PBEsol on rescaled r2SCAN geometries run on IrAl (space group #221), suspended (110)-oriented film, 0.64 nm in thickness,, number of atomic layers N = 3 finished: g(EF), electronic density of states per atom at the Fermi level = 0.544 states/(eV atom)
r2SCAN+rVV10 run on bare Cu(110), reaction H2 → H* + H*, 1.08 nm² cell finished: atoms-in-molecules (AIM) charge of the reacting Cu atom at the transition state = 0.12 e
ωB97M(2)//PBE0-D3(BJ) run on the gas-phase reaction Ge2H6 + H2O → GeH2(GeH3)(OH) + H2 (remark: not checked against measurements) finished: reaction enthalpy change, ΔH_rxn (298 K) = -0.6 kJ mol⁻¹
r2SCAN with semicore states run on amorphous In-Ga-Zn-O (In:Ga:Zn = 2:2:1), O atom (bonded to 2 In, 1 Ga and 1 Zn at 1.93 to 2.24 Å), defect-free, melt-quenched sample 6 (remark: such values missed their lab check; a learned potential made the glass) finished: electric quadrupole coupling constant C_Q of the O-17 nucleus = -2.83 MHz